According to LDA, SnGa<sub>3</sub>Co<sub>4</sub> (space group R-3m, no. 166) has a net spin moment of 0.17 Bohr magnetons per atom.

According to LDA+SOC, Pt<sub>3</sub>CoY<sub>2</sub>Si<sub>4</sub> (space group P-4m2, no. 115) has a net spin moment of 0.07 Bohr magnetons per atom.

At the v2-sregTM level, Hf5MoCo4 (space group P4/mmm) shows a net spin moment of 0.33 Bohr magnetons per atom.

At the PBEsol level, CoRu (space group P-3m1) (remark: doubtful) shows a net spin moment of 0.84 Bohr magnetons per atom.